Computed values

According to DFT (PBEsol), AgFeS2 in I-4 has a magnetic moment of 0.00 μB/atom. At the hybrid DFT (HSE06) level, PbSiOSe₂ in #19 shows a calculated smallest direct gap of 2.532 eV, an isotropic shear modulus μ (Hill approximation) of 16.04 GPa, a VRH-averaged elastic modulus E of 41.40 GPa, a Poisson's ratio (Voigt–Reuss–Hill average) of 0.291, an aggregate compressional wave velocity V_P of 3.182 km s⁻¹ and a transverse sound velocity v_t of the polycrystalline aggregate of 1.728 km s⁻¹. At the DFT-LDA level, Pt3Pd2Cu in P-3m1 shows an atomic volume of 14.0 Å³ per atom. At the DFT (r2SCAN) level, Cr₂AgN (chromium silver nitride) in #59 (remark: not the ground state) shows a magnetic moment of 0.70 μB/atom. At the r2SCAN0 level, BaHfSb₂O₈ in #12 shows a calculated E_gap of 5.43 eV. According to TM, SrTl2P2 in P63/mmc has an atomic volume of 27.3 Å³ per atom. In experiments on Ar (P63/mmc), a = 3.76, c = 6.141 Å (β, hP2, below 83.8 K). According to HSE06+D3, hcp Ar (remark: doubtful: two programs disagree under rVV10) has a lattice parameter c of 6.416 Å. At the hybrid DFT (HSE06) level, CsNa₂As (cesium sodium arsenide) in #59 shows a calculated E_gap of 0.71 eV. At the hybrid DFT (HSE06) level, MgZr₃C (magnesium zirconium carbide) in #221 (remark: doubtful: it includes the strain energy of another functional's geometry) shows a ΔE_f of -0.43 eV atom⁻¹. According to DFT (PBEsol), Sr2Ca3Ir2 in C2/m has a calculated E_gap of 0.00 eV. According to DFT (PBEsol), La₂Ni₃MnSi₄ (lanthanum nickel manganese silicide) in #115 (cell parameters taken from La₂Ni₃MnGe₄) has a Debye temperature derived from elastic moduli of 385.7 K. According to DFT (r2SCAN), BaCaMnCoO₅ in #139 (-1% [001] uniaxial strain) has a unit-cell parameter a of 5.491 Å, a lattice parameter c of 14.63 Å, a crystal density of 5.591 g/cc, a mean nearest-neighbour (NN) spacing of 2.066 Å, a min. O–1NN distance of 1.912 Å and a maximum first-shell bond length around oxygen of 2.001 Å.